DFT results

| Compound | System | Method | d_min(Al-Mo) [Å] | Bader partial charge on the Al solute [e] | GB expansion along the plane normal, referenced to the clean GB [Å] |
|---|---|---|---|---|---|
| Al-decorated Σ19 (116)/[1-10] STGB in BCC Mo | occupying Mo lattice sites, 1.63 solutes per nm² | r²SCAN | 2.57 | 1.19 | -0.09 |